Cd3(BO3)2 in Pnnm, (001) surface, ending in Cd over 2 O, from the bulk band edges
functional: HSE06
ionization energy: 5.93 eV

(11-2)-oriented CoNa3O3 surface in No. 2, outermost layer Na, subsurface O, from the bulk band edges
functional: HSE06
ionization energy: 4.66 eV

(20-1)-oriented ordered AgAlTe0.5S1.5 surface in No. 5, outermost layer S, subsurface Al, from the bulk band edges
functional: r²SCAN
ionization energy: 6.13 eV

(01-12)-oriented BaAl2O7B2 surface in No. 155, outermost layer B, subsurface O, from the bulk band edges
functional: HSE06
ionization energy: 6.60 eV

(001)-oriented VPS4 surface in No. 12, outermost layer 2 S, subsurface S, from the bulk band edges
functional: r2SCAN+rVV10
ionization energy: 5.87 eV

(110)-oriented C6H5Br3Se surface in No. 15, outermost layer H, subsurface H2Br2, from the bulk band edges
functional: r2SCAN+rVV10
ionization energy: 6.62 eV

(110)-oriented ordered CuTe0.5S1.5 surface in No. 9, outermost layer Te, subsurface S and Cu, from the bulk band edges
functional: HSE06
ionization energy: 5.52 eV

ZnInAsTe in R3m, (01-18) surface, ending in half a plane of InAs over ZnTe, from the bulk band edges
functional: HSE06
ionization energy: 5.40 eV

(01-12)-oriented PdCa4O6 surface in No. 167, outermost layer half a layer of Ca, subsurface O, from the bulk band edges
functional: HSE06
ionization energy: 4.34 eV

(100)-oriented Ti2La2SiO9 surface in No. 12, outermost layer O, subsurface La, from the bulk band edges
functional: r²SCAN
ionization energy: 6.53 eV

(110)-oriented WY3O7 surface in No. 20, outermost layer half a layer of O, subsurface 2 O and Y, from the bulk band edges
functional: r2SCAN+U
ionization energy: 4.78 eV

(0001)-oriented Na2Nb2P6O21 surface in No. 176, outermost layer half a layer of Na, subsurface Nb, from the bulk band edges
functional: r²SCAN
ionization energy: 7.10 eV

(110)-oriented ordered HgGe0.5Si0.5P2 surface in No. 82, outermost layer P, subsurface HgSi, from the bulk band edges
functional: HSE06
ionization energy: 5.49 eV

(001)-oriented C8H6Br2Cl2CuN4 surface in No. 14, outermost layer H (out of NH), subsurface C, N (out of NH), H, C, C, Cl, NBr, C, CuH2, C, NBr, Cl, C, C, H, NH, C, C, NH and H, from the bulk band edges
functional: r2SCAN+rVV10
ionization energy: 5.43 eV